According to LDA (VWN), FeB-type titanium monosilicide (+2% axial strain in the [001] direction) has a density of states within about 0.2 eV of the Fermi level of 0.340 states/eV per atom. At the PBE+D3(BJ) level, monoclinic InAlTe3 (space group Cm, #8) shows a density of states within about 0.2 eV of the Fermi level of 0.280 states/eV per atom. According to DFT-LDA, SrTaNb2O6 (space group Amm2) (-3% biaxial strain in the (100) plane) has a density of states within about 0.2 eV of the Fermi level of 0.415 states/eV per atom, an energy relative to the unstrained cell of 26.38 meV/atom and a mean in-plane stress, positive in tension of -11.73 GPa. At the WC level, trigonal Hg2AsCl (space group P3m1, #156) shows a density of states within about 0.2 eV of the Fermi level of 0.279 states/eV per atom and a mean Fermi velocity of 6.721 10⁵ m/s. According to vdW-DF-cx, hexagonal molybdenum phosphide (MoP) (space group P-6m2, #187) (-3% biaxial strain in (10-10), no Poisson relaxation) has a density of states within about 0.2 eV of the Fermi level of 0.366 states/eV per atom, a mean Fermi velocity of 6.543 10⁵ m/s, an energy relative to the unstrained cell of 49.97 meV/atom and a mean in-plane stress, positive in tension of -19.96 GPa. At the r²SCAN+rVV10 level, rhombohedral Sn2SiC (space group R3m, #160) (at p = 2 GPa) shows a density of states within about 0.2 eV of the Fermi level of 0.392 states/eV per atom and a mean Fermi velocity of 7.595 10⁵ m/s. According to optB88-vdW, cubic PbGe (space group F-43m, #216) (keeping the SnGe lattice) has a density of states within about 0.2 eV of the Fermi level of 0.131 states/eV per atom. At the SCAN level, AgIn (space group C2/m) (-2.4% biaxial strain in the (001) plane) shows a density of states within about 0.2 eV of the Fermi level of 0.286 states/eV per atom and a mean Fermi velocity of 12.72 10⁵ m/s. According to DFT-LDA, monoclinic Hf2Nb2CN3 (space group Pm, #6) (+1.5% biaxial strain in (001), no Poisson relaxation) has a density of states within about 0.2 eV of the Fermi level of 0.281 states/eV per atom. At the DFT (PBEsol) level, orthorhombic PdSn4 (space group Ccce, #68) (remark: doubtful) shows a density of states within about 0.2 eV of the Fermi level of 0.338 states/eV per atom. According to DFT-LDA, trigonal TiNb2N3 (space group P-3m1, #164) (keeping the HfNb2N3 lattice) has a density of states within about 0.2 eV of the Fermi level of 0.498 states/eV per atom. According to revTPSS, tetragonal Ni3Pd3Sb2 (space group I-4m2, #119) (remark: doubtful) has a density of states within about 0.2 eV of the Fermi level of 0.522 states/eV per atom.